compound  system  theory  remark  Arrhenius activation energy of the reaction from the adsorbed state (250 °C) [eV]  log10 of the rate constant of the reaction from the adsorbed state in s⁻¹ (250 °C)  log10 of the reverse rate constant in s⁻¹ (250 °C)  log10 of the reaction probability per collision (250 °C)
amorphous SiO2 with 4.1 OH per 100 Å² of surface  reaction O-H* + Hf(NMe2)4 → O-Hf(NMe2)3* + HNMe2 (Hf(NMe2)4 = tetrakis(dimethylamido)hafnium) at a full inhibitor layer of dichlorodimethylsilane (bound by SiMe2Cl2 + H* → SiC2H6Cl* + HCl; 2.8 per nm²), at a gas pressure of 10 Pa, in a 1.45 nm² simulation cell  transition-state theory on optB88-vdW//r2SCAN+rVV10  not checked against measurements; from a constrained structure, not a true saddle; one patch of a glass that a learned potential made; the slab has a lower form; with estimated vibrations  0.14  8.5  6.5  -2.8
OH- and NH-terminated β-Si3N4(0001) (6.0 OH/nm², 6.0 NH/nm²)  reaction O-H* + Hf(OiPr)4 → O-Hf(OiPr)3* + iPrOH (Hf(OiPr)4 = tetraisopropoxohafnium), at a gas pressure of 10 Pa, in a 1.50 nm² simulation cell  transition-state theory on rev-vdW-DF2//r2SCAN+rVV10  this method missed its lab check on sticking probabilities; the slab has a lower form  0.30  9.8  10.8  0.0